Calculations on Zn on Al's site near the interface of amorphous Al2O3 on amorphous InGa3Zn2O8 (5.2 Å into the amorphous Al2O3 from interface 1, at a site bonded to 6 O) with HSE (remark: one site in one model; shallow levels aren't counted) yield a stable charge state q at EF = EV (amorphous InGa₃Zn₂O₈) of 0.00 e and a defect charge state with the Fermi level at the conduction band edge of amorphous InGa₃Zn₂O₈ of -1 e.